Task: estimate the r²SCAN result for Au12 Na5 (space group I4̄m2).
Answer: density ρ 11.48 g/cc, decomposition energy ΔE_d (compound minus competing phases) 26 meV per atom, cohesive energy 3.05 eV atom⁻¹ and density of states at the Fermi energy 0.26 per eV per atom

Task: estimate the r2SCAN+U result for Mn1 O4 Tc1 (space group P1̄).
Answer: highest magnetic moment on any atom 3.94 Bohr magnetons, saturation magnetic polarisation J_s 0.00 T and energy by which FM order is favored over the best competing order -42.2 meV per magnetic atom